Simulation summary

DFT-r2SCAN run on sulvanite-type copper tantalum telluride, point defect P_Te, substituted fraction x = 1/16 finished: cell length a = 5.935 Å, average of the 4 shortest interatomic distances from the doping site = 2.318 Å, ΔV_atom/V_atom = -1.318 %
OFR2 run on ordered W0.5Mo0.5S1.25Te0.75 in P3m1, point defect V_Te[0] (site 2 of 3), 48 atoms/cell finished: net magnetic moment of the simulation cell (spin only) = 0.083 Bohr magnetons, highest spin magnetic moment among all atomic sites = 0.028 Bohr magnetons
DFT-HSE06 run on MgV2O5 in Cmcm, point defect Cd_V, with 25% cadmium finished: calculated ε(lowest unoccupied) − ε(highest occupied) = 0.224 eV, net magnetic moment of the simulation cell (spin only) = 1 Bohr magnetons, highest spin magnetic moment among all atomic sites = 0.980 Bohr magnetons
DFT-HSE06 run on CrIr5 (10-10) in P-62m, film thickness 4.1 Å finished: calculated VBM–CBM gap = 0.00 eV